a-InGaZnO4 (low density, 5.53 g/cc), Ga atom (bonded to 4 O; 3.45 Å from the defect) at an O vacancy holding one H (charge -1; as H on metal; the missing O was bonded to 2 In and 1 Ga; nearest metals Ga at 2.0 Å, In at 2.6 Å, In at 2.9 Å, Ga at 2.9 Å and Zn at 3.3 Å) | r²SCAN (remark: not checked against measurements; a learned potential made the glass; metals trap two of the electrons, and in HSE06 such forms are almost never as stable as charge +1; without the cell's charged background, about 0.2 eV higher per unit of positive charge; with the core hole its sign may differ) | initial-state Ga 1s binding-energy shift (relative to its element's mean in the defect-free film) -0.34 eV | initial-state Ga 1s binding-energy shift (relative to the same atom without the defect) 0.01 eV